Calculated properties

We ran r²SCAN on CdAl4As4Se (R3m) and found that its max. EO coefficient rij is 1.74 pm/V, its maximum n³r is 39.9 pm/V and its max. EO figure of merit n³r/εr (εr parallel to the field) is 3.79 pm/V.